Simulation summary

gallium mononitride, Ga-on-N antisite, charge +1, spin 3/2, about C3v symmetry, nucleus: Ga with 4 N at 1.96 to 1.97 Å, 3.27 Å from the atom with the most spin; PBEsol on HSE06 geometries (remark: the isotropic part lacks core polarization); Fermi contact term for ⁶⁹Ga: -8.32 MHz; anisotropic part (A∥ − a_iso)/2 of the ⁶⁹Ga hyperfine interaction: 0.20 MHz
gallium monoarsenide, Ga-site vacancy, charge -2, spin 1/2, about C3v symmetry, nucleus: Ga with 4 As at 2.45 to 2.48 Å, 2.45 Å from the atom with the most spin, mean of 3 alike; DD-PBE0 on HSE06 geometries (remark: sensitive to the k-mesh; the isotropic part lacks core polarization); Fermi contact term for ⁶⁹Ga: -25.5 MHz; anisotropic part (A∥ − a_iso)/2 of the ⁶⁹Ga hyperfine interaction: 4.11 MHz
indium gallium zinc oxide [P2/m, no. 10], substitutional Li impurity at the Zn site complexed with a substitutional Si impurity at the Ga site, Ga and Zn ordered in rows, charge +1, spin 1/2, about C1 symmetry, nucleus: Ga with 5 O at 1.87 to 2.08 Å, 1.92 Å from the atom with the most spin; r2SCAN on HSE06 geometries (remark: the isotropic part lacks core polarization; in a test radical the isotropic part was over 25% off the all-electron value); Fermi contact term for ⁶⁹Ga: -79.3 MHz; anisotropic part (A∥ − a_iso)/2 of the ⁶⁹Ga hyperfine interaction: -1.31 MHz
beta-gallium sesquioxide, substitutional Mn impurity at the Ga site, charge 0, spin 2, on the Ga site with 6 O at a mean 2.00 Å, about C1 symmetry, nucleus: Ga with 6 O at 1.90 to 2.13 Å, 3.06 Å from the atom with the most spin; HSE06 (remark: the isotropic part lacks core polarization); Fermi contact term for ⁶⁹Ga: 8.50 MHz; anisotropic part (A∥ − a_iso)/2 of the ⁶⁹Ga hyperfine interaction: 0.69 MHz